DFT results

[r²SCAN+rVV10] Mg2Si3Te4S4 (I-42m): total magnetic moment per atom = 0.00 Bohr magnetons per atom
[HSE06 hybrid DFT] Cs5PtAu3 (P63/mmc): calculated bandgap = 1.58 eV
[r²SCAN+rVV10] NbPTe3Se (P1, no. 1): average volume per atom = 28.6 Å³/atom
[r²SCAN+U] CrTc2O2F7 (C2/c, no. 15): bulk modulus B0 = 37 GPa
[r2SCAN meta-GGA] NbOF (P4/mmm, no. 123): formation energy from the elements = -2.77 eV/atom
[r²SCANh] CaLaSc2Ta4O12 (Pmmm, no. 47): average volume per atom = 12.5 Å³/atom
[r²SCAN+rVV10] Ga2SbAs3 (R3m, no. 160): total magnetic moment per atom = 0.00 Bohr magnetons per atom
[r2SCAN meta-GGA] CoPdGa2 (Fm-3m, no. 225): shear modulus G = 44 GPa, Young's modulus (Y) = 121 GPa
[a fit to the RPA's screening (on r²SCAN's bands)] KCN (P4mm): inverse range of the dielectric screening = 1.37 Å⁻¹
[r2SCAN meta-GGA] MgCdSi (Pm): ρ = 4.38 g/cm^3, formation energy ΔEcp relative to the most competing phases = 76 meV/atom, cohesive energy of the solid = 2.51 eV/atom, DOS at EF = 0.23 per eV per atom
[r2SCAN meta-GGA] Fe5Si2S (P4/mmm, no. 123): maximum local magnetic moment = 2.91 μB, net magnetization = 0.00 T, abs(P(EF)) = 0.00 %, energetic preference for ferromagnetism over the lowest-lying alternative ordering = -15 meV per magnetic atom
[r2SCAN meta-GGA] Rb6Ba2CaI12 (R-3, no. 148): bulk modulus B0 = 11 GPa